With r2SCAN, we obtain for La7Pb3O2 in Cmmm, no. 65 a width of the photon-energy interval showing hyperbolic behaviour of 0.00 eV, a C* value in CIELAB colour space of 2, a lightness L* of 75.5, a colour coordinate a* of 0.00, a colour coordinate b* of 2 and a lowest principal plasma energy of 2.33 eV. With r²SCAN+rVV10, we obtain for ScTiSn in P4/nmm a width of the photon-energy interval showing hyperbolic behaviour of 0.00 eV, a C* value in CIELAB colour space of 5, a lightness L* of 78, a colour coordinate a* of -1, a colour coordinate b* of 5 and a lowest principal plasma energy of 1.23 eV. Calculations on ordered Mg1.5Zn0.5Au in P-3m1, no. 164 with r2SCAN yield a width of the photon-energy interval showing hyperbolic behaviour of 0.00 eV, a C* value in CIELAB colour space of 0.5, a lightness L* of 95, a colour coordinate a* of 0.00, a colour coordinate b* of 0.0 and a lowest principal plasma energy of 7.45 eV. With r²SCAN+rVV10, we obtain for NiAs-type ScTe in P6_3/mmc, no. 194 a width of the photon-energy interval showing hyperbolic behaviour of 0.00 eV, a C* value in CIELAB colour space of 7, a lightness L* of 55, a colour coordinate a* of 7, a colour coordinate b* of -3 and a lowest principal plasma energy of 2.76 eV.